DFT results

Mg14AgAl [P4/mmm] was studied in DFT (r2SCAN), where its σ_abs/V for a small spherical nanoparticle in water at λ = 400–700 nm equals 5.1 μm²/μm³ and its σ_abs/V for a small spherical nanoparticle in water at λ = 700–1350 nm equals 1.2 μm²/μm³.